{"compound": "BiSiTe3", "space_group": "#162", "method": "AMSET without the carriers' screening of phonons (r2SCAN's bands fitted to HSE06's, with spin-orbit coupling)", "fraction of electron scattering due to polar phonons in the pure crystal at 600 K [%]": 95, "AMSET peak σS² along the most favourable axis divided by σS² along the least favourable axis at equal n-type doping and 600 K": 7.8, "n-type PF_max at 600 K (AMSET, best axis) [μW/(cm K²)]": 7.0, "n-type electrical conductivity from AMSET at a carrier density of 10¹⁹ cm⁻³ and T = 600 K [S/cm]": 151, "μn from AMSET at 600 K and 10¹⁹ electrons/cm³ [cm²/(V s)]": 94}
{"compound": "Cu2In2S5Zn", "space_group": "#8", "method": "AMSET without the carriers' screening of phonons (r2SCAN's bands fitted to HSE06's, with spin-orbit coupling)", "fraction of electron scattering due to polar phonons in the pure crystal at 600 K [%]": 95, "AMSET peak σS² along the most favourable axis divided by σS² along the least favourable axis at equal n-type doping and 600 K": 1.1, "n-type PF_max at 600 K (AMSET, best axis) [μW/(cm K²)]": 6.1, "n-type electrical conductivity from AMSET at a carrier density of 10¹⁹ cm⁻³ and T = 600 K [S/cm]": 183, "μn from AMSET at 600 K and 10¹⁹ electrons/cm³ [cm²/(V s)]": 115}
{"compound": "Ge3P4", "space_group": "#215", "method": "AMSET without the carriers' screening of phonons (r2SCAN's bands fitted to HSE06's, with spin-orbit coupling)", "fraction of electron scattering due to polar phonons in the pure crystal at 600 K [%]": 90, "AMSET peak σS² along the most favourable axis divided by σS² along the least favourable axis at equal n-type doping and 600 K": 1.0, "n-type PF_max at 600 K (AMSET, best axis) [μW/(cm K²)]": 48.3, "n-type electrical conductivity from AMSET at a carrier density of 10¹⁹ cm⁻³ and T = 600 K [S/cm]": 315, "μn from AMSET at 600 K and 10¹⁹ electrons/cm³ [cm²/(V s)]": 197}
{"compound": "AgO6SbTe", "space_group": "#163", "method": "AMSET without the carriers' screening of phonons (r2SCAN's bands fitted to HSE06's, with spin-orbit coupling)", "fraction of electron scattering due to polar phonons in the pure crystal at 600 K [%]": 98, "AMSET peak σS² along the most favourable axis divided by σS² along the least favourable axis at equal n-type doping and 600 K": 1.5, "n-type PF_max at 600 K (AMSET, best axis) [μW/(cm K²)]": 2.5, "n-type electrical conductivity from AMSET at a carrier density of 10¹⁹ cm⁻³ and T = 600 K [S/cm]": 25, "μn from AMSET at 600 K and 10¹⁹ electrons/cm³ [cm²/(V s)]": 16}
{"compound": "LiBC4N4", "space_group": "P-43m", "method": "AMSET without the carriers' screening of phonons (r2SCAN's bands fitted to HSE06's, with spin-orbit coupling)", "fraction of electron scattering due to polar phonons in the pure crystal at 600 K [%]": 94, "AMSET peak σS² along the most favourable axis divided by σS² along the least favourable axis at equal n-type doping and 600 K": 1.0, "n-type PF_max at 600 K (AMSET, best axis) [μW/(cm K²)]": 5.0, "n-type electrical conductivity from AMSET at a carrier density of 10¹⁹ cm⁻³ and T = 600 K [S/cm]": 1, "μn from AMSET at 600 K and 10¹⁹ electrons/cm³ [cm²/(V s)]": 1}
{"compound": "Ca3(BO3)P", "space_group": "P63/mmc", "method": "AMSET without the carriers' screening of phonons (r2SCAN's bands fitted to HSE06's, with spin-orbit coupling)", "fraction of electron scattering due to polar phonons in the pure crystal at 600 K [%]": 99, "AMSET peak σS² along the most favourable axis divided by σS² along the least favourable axis at equal n-type doping and 600 K": 2.7, "n-type PF_max at 600 K (AMSET, best axis) [μW/(cm K²)]": 7.3, "n-type electrical conductivity from AMSET at a carrier density of 10¹⁹ cm⁻³ and T = 600 K [S/cm]": 35, "μn from AMSET at 600 K and 10¹⁹ electrons/cm³ [cm²/(V s)]": 22}
{"compound": "Cu2InAlSe2S2", "space_group": "P1", "method": "AMSET without the carriers' screening of phonons (r2SCAN's bands fitted to HSE06's, with spin-orbit coupling)", "fraction of electron scattering due to polar phonons in the pure crystal at 600 K [%]": 95, "AMSET peak σS² along the most favourable axis divided by σS² along the least favourable axis at equal n-type doping and 600 K": 1.1, "n-type PF_max at 600 K (AMSET, best axis) [μW/(cm K²)]": 6.3, "n-type electrical conductivity from AMSET at a carrier density of 10¹⁹ cm⁻³ and T = 600 K [S/cm]": 170, "μn from AMSET at 600 K and 10¹⁹ electrons/cm³ [cm²/(V s)]": 106}
{"compound": "Cd2HgTe3", "space_group": "#9", "method": "AMSET without the carriers' screening of phonons (r2SCAN's bands fitted to HSE06's, with spin-orbit coupling)", "fraction of electron scattering due to polar phonons in the pure crystal at 600 K [%]": 97, "AMSET peak σS² along the most favourable axis divided by σS² along the least favourable axis at equal n-type doping and 600 K": 1.0, "n-type PF_max at 600 K (AMSET, best axis) [μW/(cm K²)]": 3.9, "n-type electrical conductivity from AMSET at a carrier density of 10¹⁹ cm⁻³ and T = 600 K [S/cm]": 373, "μn from AMSET at 600 K and 10¹⁹ electrons/cm³ [cm²/(V s)]": 233}